Calculated properties

According to HSE, a neutral vacancy on the Se sublattice (site 2 of 3) in ordered Ga2Se1.5Te1.5 (Cm, no. 8) (30 atoms/cell) has a calculated widest band gap in the vicinity of the Fermi level of 1.656 eV and a calculated gap between the highest occupied and lowest unoccupied levels of 1.656 eV.

According to r²SCAN, the (010) surface of Pb3TeO4I2 (Amm2) (5.7 Å film) has a γ_surf of 0.40 J/m².